DFT results

formula & symmetry & case & theory & remark & result & measured \\
\hline
NbMoCo$_6$ & P-6m2 & - & DFT (PBE) & - & DOS within ~0.2 eV of E$_F$ 0.777 states/eV per atom; max. atomic spin moment m$_s$ 0.477 μB & - \\
Hf$_2$ZrN$_2$ & R-3m & - & PET-OMAD-S (machine-learned potential) & - & lowest optical phonon frequency at Γ (imaginary shown as negative) 86.22 1/cm & - \\
CuSnO2 & P4mm & - & PBE+D3(BJ) & doubtful & cell parameter along the c axis 4.124 Å & - \\
ScAlO$_3$ & P4/mbm & - & PW91 & - & electron effective mass m* 0.81 m0 & - \\
InScO$_3$ & R3m & - & DFT (PBEsol) & - & Debye temperature from elastic constants 467.9 K & - \\
CaNi$_4$O$_8$ & R-3m & (0001)-plane biaxial strain: -1.2% & DFT (PBE) & doubtful & DOS within ~0.4 eV of E$_F$ 0.505 states/eV per atom; spin polarization near the Fermi level 40.16 % & - \\
tetragonal Ruddlesden-Popper Sr$_3$Hf$_2$O$_7$ & - & - & PET-MAD-S 1.6 (machine-learned potential) & - & V/N 14.7 Å^3/atom & - \\
zinc-blende CdTe & F-43m & at 1 GPa & DFT (PBEsol) & - & m$_h$* (harmonic average over directions) 0.143 m0 & CdTe (F-43m) at ambient pressure: hole mass = 0.63 m_e \\
MgCo3Ni3Sn6 & Cmm2 & +0.8% biaxial strain in the (001) plane & DFT (PBE) & - & DOS within ~0.4 eV of E$_F$ 0.587 states/eV per atom; spin polarization near the Fermi level -8.50 %; max. atomic spin moment m$_s$ 0.661 μB & - \\
WTi$_2$VO$_8$ & C222 & uniaxial strain ε = +1.2% along [010] & DFT (PBE) & - & magnetization M 0.22 μB per atom & - \\
C & - & two-dimensional structure, strained -3% along both in-plane axes & DFT (PBE) & doubtful & work function φ 4.29 eV & - \\
Ni$_2$AuIn$_3$ & Cmmm & uniaxial strain ε = -1% along [010] & PET-OMat-S (machine-learned potential) & - & strain energy 0.588 meV atom⁻¹; uniaxial stress (tension positive) -0.953 GPa & - \\